GeSi5 (P3m1) / HSE06@PBE / calculated bandgap energy: 1.11 eV